Computed values

r²SCAN run on Ta7N9 (P321, trigonal), (0001) surface finished: γ_surf = 2.2 J/m^2
r²SCAN run on AlGaHfSi (I-4m2, tetragonal), (112) surface finished: γ_surf = 1.2 J/m^2
r²SCAN run on Ga9Ni2Sc3 (Immm, orthorhombic), (130) surface, treated as non-magnetic finished: γ_surf = 1.2 J/m^2
r²SCAN run on Li12Nb4O17 (Cm, monoclinic), (110) surface finished: γ_surf = 0.9 J/m^2
r²SCAN run on CoGeAs (P21/c, monoclinic), (10-1) surface finished: γ_surf = 1.2 J/m^2
r²SCAN run on B8SbAs5P2 (Pm, monoclinic), (021) surface finished: γ_surf = 1.2 J/m^2
r2SCAN+rVV10 run on V5TiC3 (C2/m, monoclinic), (010) surface finished: γ_surf = 3.2 J/m^2
r²SCAN run on GaCo3Ta3SiAs (C2221, orthorhombic), (301) surface, treated as non-magnetic finished: γ_surf = 2.8 J/m^2
r²SCAN run on Zr5Hf2B4N4 (R3m, rhombohedral), (10-11) surface finished: γ_surf = 2.6 J/m^2
r²SCAN run on Cu3Co4Hf4Mg3Sb7 (R3, rhombohedral), (10-10) surface, treated as non-magnetic (remark: may be polar) finished: γ_surf = 1.5 J/m^2
r²SCAN run on GaNi3GeSi4 (P3m1, trigonal), (10-11) surface, treated as non-magnetic finished: γ_surf = 1.1 J/m^2
r2SCAN+rVV10 run on Zr3Ru4Bi (Im-3m), (111) surface finished: γ_surf = 2.1 J/m^2